Calculated properties

According to rev-vdW-DF2//r2SCAN+rVV10, the reaction N-H* + MoO2Cl2 → N-MoO2Cl* + HCl at a full inhibitor layer of acetylacetone (enol) (bound by Hacac + NH2* → C5H7O2* + NH3; 3.4 per nm²) on amorphous Si$_3$N$_4$ with 4.3×10¹⁴ cm⁻² NH$_2$ and 4.3×10¹⁴ cm⁻² NH (A = 1.16 nm² per cell) (remark: not checked against measurements; from a constrained structure, not a true saddle; its edge-sharing tetrahedra may be unusually reactive; one patch of a glass that a learned potential made; the slab has a lower form) has a TS energy relative to separated reactants of 3.05 eV and a barrier height measured from the adsorbed state of 3.89 eV.

At the r2SCAN+rVV10 level, the reaction [C2H5O]* + Hf(NEtMe)4 → NEtMe* + [C2H5O]Hf(NEtMe)3 (Hf(NEtMe)4 = tetrakis(ethylmethylamido)hafnium) at a full inhibitor layer of ethanol (bound by EtOH → C2H5O* + ½ H2; 5.7 per nm²) on bare Ru(0001) (1.57 nm² cell) (remark: not checked against measurements; an unconfirmed saddle) shows a TS energy relative to separated reactants of 1.48 eV and a barrier height measured from the adsorbed state of 2.19 eV.

At the r2SCAN on r2SCAN+rVV10 geometries level, the reaction Si-H + H2 → Si-H + H2 of one molecule with one Si-H bond in Si$_{40}$C$_{44}$H$_{60}$ model of a-SiC:H at 42 at% H (for one typical Si–H bond of length 1.5 Å, with Si bound to 1 H and 3 C and the departing H bound to 1 Si) (remark: barely checked against measurements; the glass is a bond-switching model; other bonds change too; probably about 0.2 eV too low, to judge by coupled cluster on molecules) shows a transition-state energy relative to the gas-phase molecule and pristine glass of 2.66 eV and a transition-state energy above the molecule's lowest state beside the bond of 2.12 eV.

According to rev-vdW-DF2//r2SCAN+rVV10, the reaction HfCl4 → HfCl3* + Cl* at a full inhibitor layer of butylamine (bound by BuNH2 + OH* → C4H10N* + H2O; 4.2 per nm²), less one molecule per cell, on a-HfO$_2$ (6.7 OH/nm²) (A = 1.19 nm² per cell) (remark: not checked against measurements; an unconfirmed saddle; one patch of a glass that a learned potential made) has a TS energy relative to separated reactants of -1.52 eV, a barrier height measured from the adsorbed state of 0.19 eV and a change in transition-state energy on inhibition, inhibited minus uninhibited, most favourable site on each surface of 0.24 eV.

According to r2SCAN+rVV10, the reaction [C2H5O]* + Hf(NMe2)4 → NMe2* + [C2H5O]Hf(NMe2)3 (Hf(NMe2)4 = tetrakis(dimethylamido)hafnium) at a full inhibitor layer of ethanol (bound by EtOH → C2H5O* + ½ H2; 6.7 per nm²) on clean W(110) (A = 1.48 nm² per cell) (remark: not checked against measurements; an inhibitor lifts off the surface, over an unknown barrier; an unconfirmed saddle) has a TS energy relative to separated reactants of 1.70 eV and a barrier height measured from the adsorbed state of 2.44 eV.

At the rev-vdW-DF2//r2SCAN+rVV10 level, the reaction MoO2Br2 → MoOBr2* + O* on clean Mo(110) (A = 1.12 nm² per cell) (remark: r2SCAN+rVV10 missed its lab check on barriers; a higher saddle may lie on the way; a structure isn't fully relaxed; an unconfirmed saddle) shows a TS energy relative to separated reactants of -5.00 eV.

At the optB88-vdW//r2SCAN+rVV10 level, the reaction Hf(NMe2)4 → C8H23HfN4* + H* (by C-H scission, on the surface's metal atoms; Hf(NMe2)4 = tetrakis(dimethylamido)hafnium) at a full inhibitor layer of butylphosphonic acid (bound by BuPO3H2 → PC4H10O3* + ½ H2; 5.6 per nm²), less one molecule per cell, on pristine TiN(100) (A = 1.78 nm² per cell) (remark: not checked against measurements; from a constrained structure, not a true saddle) shows a TS energy relative to separated reactants of 2.99 eV, a barrier height measured from the adsorbed state of 3.80 eV and a change in transition-state energy on inhibition, inhibited minus uninhibited, most favourable site on each surface of 4.76 eV.

According to r2SCAN+rVV10, the reaction Si-N + H2O → Si-OH + H-N of one molecule with one Si-N bond in amorphous Si2N2O (at one 1.75 Å bond picked as typical, with the attacked Si bonded to 4 N, and the leaving N to 3 Si at angles of 90° and 151° to the bond) (remark: barely checked against measurements; a learned potential made the glass; probably about 0.2 eV too low, to judge by coupled cluster on molecules) has a transition-state energy relative to the gas-phase molecule and pristine glass of 2.36 eV.

At the optB88-vdW//r2SCAN+rVV10 level, the reaction O-H* + MoCl5 → O-MoCl4* + HCl at a full inhibitor layer of hexafluoroacetylacetone (enol) (bound by Hhfac + OH* → C5HO2F6* + H2O; 2.7 per nm²) on a-Al$_2$O$_3$ (7.2 OH/nm²) (A = 1.11 nm² per cell) (remark: not checked against measurements; one patch of a glass that a learned potential made; the slab has a lower form) shows a TS energy relative to separated reactants of 1.82 eV, a barrier height measured from the adsorbed state of 2.47 eV, a change in transition-state energy on inhibition, inhibited minus uninhibited, most favourable site on each surface of 3.05 eV, an adsorbed-product state energy with respect to the isolated reactants of 1.37 eV and a reaction energy including product desorption, relative to the separated reactants of 0.99 eV.

According to optB88-vdW//r2SCAN+rVV10, the reaction O-H* + MoCl5 → O-MoCl4* + HCl at a full inhibitor layer of (dimethylamino)trimethylsilane (bound by SiMe3(NMe2) + H* → SiC3H9* + C2H7N; 0.7 per nm²) on methylated amorphous SiO2 (a model of SiOCH), with 2.8 Si-CH3 and 1.4 OH per nm² (1.45 nm² cell) (remark: not checked against measurements; one patch of a glass that a learned potential made; the slab may have a lower form) has a TS energy relative to separated reactants of 1.44 eV, a barrier height measured from the adsorbed state of 2.18 eV, a change in transition-state energy on inhibition, inhibited minus uninhibited, most favourable site on each surface of 1.70 eV, an adsorbed-product state energy with respect to the isolated reactants of 0.53 eV and a reaction energy including product desorption, relative to the separated reactants of 0.84 eV.

At the PBE0-D3(BJ) on r2SCAN+rVV10 geometries level, the reaction Ge-O + HF → Ge-F + H-O of one molecule with one Ge-O bond in non-crystalline GeO$_2$ (attack on the Ge of an GeO4 unit at one 1.73 Å bond chosen for a low saddle point, leaving O shared by 2 Ge with a bridging angle of 130°) (remark: barely checked against measurements; a learned potential made the glass; other bonds change too; probably about 0.2 eV too low, to judge by coupled cluster on molecules; the attacked bond doesn't fully break) shows a transition-state energy relative to the gas-phase molecule and pristine glass of 0.03 eV and a transition-state energy above the molecule's lowest state beside the bond of 0.49 eV.

At the r2SCAN+rVV10 level, the reaction Ru(tmm)(CO)3 → Ru(tmm)(CO)2* + CO (Ru(tmm)(CO)3 = tricarbonyl(trimethylenemethane)ruthenium) at a full inhibitor layer of (dimethylamino)trimethylsilane (bound by SiMe3(NMe2) + H* → SiC3H9* + C2H7N; 2.7 per nm²), less one molecule per cell, on amorphous WO3 with 4.1 OH per nm² (a model of tungsten's native oxide) (1.46 nm² cell) (remark: not checked against measurements; an unconfirmed saddle; one patch of a glass that a learned potential made) shows a TS energy relative to separated reactants of 0.98 eV, a barrier height measured from the adsorbed state of 1.73 eV and a change in transition-state energy on inhibition, inhibited minus uninhibited, most favourable site on each surface of 0.05 eV.

At the HSE06-D3(BJ)//r2SCAN+rVV10 level, the reaction [C4H10O3P]H* + HfCl4 → [C4H10O3P]HfCl3* + HCl at a full inhibitor layer of butylphosphonic acid (bound by BuPO3H2 + OH* → PC4H10O3* + H2O; 4.5 per nm²), less one molecule per cell, on hydroxylated m-ZrO$_2$($\bar{1}$11) surface (4.5 bridging OH/nm²) (A = 1.33 nm² per cell) (remark: not checked against measurements; an unconfirmed saddle; the reference layer relaxed to a lower form) shows a TS energy relative to separated reactants of -0.06 eV and a barrier height measured from the adsorbed state of 0.59 eV.

According to optB88-vdW//r2SCAN+rVV10, the reaction Ru(EtCp)2 → C14H17Ru* + H* (by C-H scission; Ru(EtCp)2 = bis(ethylcyclopentadienyl)ruthenium) at a full inhibitor layer of iodoethane (bound by EtI → C2H5* + I*; 2.7 per nm²) on bare Cu(111) (1.48 nm² cell) (remark: not checked against measurements) has a TS energy relative to separated reactants of 1.11 eV, a barrier height measured from the adsorbed state of 2.00 eV, a change in transition-state energy on inhibition, inhibited minus uninhibited, most favourable site on each surface of 0.94 eV and an adsorbed-product state energy with respect to the isolated reactants of 0.78 eV.

According to PBE0-D3(BJ) on r2SCAN+rVV10 geometries, the reaction Si-O + HF → Si-F + H-O of one molecule with one Si-O bond in non-crystalline Hf$_2$Si$_2$O$_5$N$_2$ (minimum over the sampled bonds of this type) (remark: barely checked against measurements; a learned potential made the glass; probably about 0.2 eV too low, to judge by coupled cluster on molecules; the search is unsure in glasses with a metal; the molecule may have easier ways to react; the attacked bond doesn't fully break) has a transition-state energy relative to the gas-phase molecule and pristine glass of -0.34 eV.

At the PBE0-D3(BJ) on r2SCAN+rVV10 geometries level, the reaction Ti-O + H2 → Ti-H + H-O of one molecule with one Ti-O bond in non-crystalline TiO$_2$ (one typical site with d(Ti–O) = 2.22 Å, CN(attacked Ti) = 6 O, CN(leaving O) = 4 Ti, ∠Ti–O–Ti = 101°, 109° and 141° to this bond) (remark: barely checked against measurements; a learned potential made the glass; other bonds change too; probably about 0.2 eV too low, to judge by coupled cluster on molecules; the search is unsure in glasses with a metal; reducing the cations instead may be far more favourable; includes a lasting rearrangement of the glass) shows a transition-state energy relative to the gas-phase molecule and pristine glass of 2.00 eV.

According to rev-vdW-DF2//r2SCAN+rVV10, the reaction Ru(tmm)(CO)3 → Ru(tmm)(CO)2* + CO* (Ru(tmm)(CO)3 = tricarbonyl(trimethylenemethane)ruthenium) at a full inhibitor layer of (dimethylamino)trimethylsilane (bound by SiMe3(NMe2) → SiC5H14N* + ½ H2; 2.0 per nm²) on clean Co(0001) (A = 1.47 nm² per cell) (remark: not checked against measurements; the inhibitors move aside, over an unknown barrier; the top may be a constrained point on the way into the layer) has a TS energy relative to separated reactants of -0.07 eV and a change in transition-state energy on inhibition, inhibited minus uninhibited, most favourable site on each surface of 2.34 eV.